Calculated properties

We ran rev-vdW-DF2 on germanium atom replacing sulfur in a free-standing 2H-MoS2 monolayer (remark: such values missed their lab check) and found that its (+1/0) defect level above the top of the valence band is 0.03 eV, its (+1/0) defect level below the bottom of the conduction band is 1.70 eV, its ε(+1/0) vs. vacuum is -6.13 eV, its (0/-1) defect level above the top of the valence band is 1.15 eV, its (0/-1) defect level below the bottom of the conduction band is 0.58 eV and its ε(0/-1) vs. vacuum is -5.01 eV.

When C on Si's site next to interstitial Cu in diamond cubic Si in Fd-3m (net spin 1 μB at charge 0 and 0 μB at charge -1, in a metastable form at charge 0) is calculated with DD-r2SCAN (remark: one charge is never the lowest (negative U); the pair isn't bound at some charges), the (0/-1) defect level above the top of the valence band is 0.76 eV and the (0/-1) defect level below the bottom of the conduction band is 0.39 eV.

When Ge_Si in alpha-silicon nitride (on the 6c site with 4 N neighbours at a mean 1.74 Å) is calculated with r2SCAN with HSE06 band edges (remark: the host's gap may be too narrow), the (0/-2) defect level above the top of the valence band is 4.97 eV and the (0/-2) defect level below the bottom of the conduction band is 1.16 eV.

When single O vacancy in a freestanding SnO monolayer is calculated with dielectric-dependent range-separated hybrid r2SCAN (remark: such values missed their lab check), the (+1/0) defect level above the top of the valence band is 2.41 eV, the (+1/0) defect level below the bottom of the conduction band is 3.21 eV, the ε(+1/0) vs. vacuum is -4.64 eV, the (0/-1) defect level above the top of the valence band is 4.03 eV, the (0/-1) defect level below the bottom of the conduction band is 1.59 eV and the ε(0/-1) vs. vacuum is -3.02 eV.